Computed values

At the r²SCAN level, the Na2Ge3P3 (100) surface (C2/m) shows a γ_surf of 0.29 J/m^2.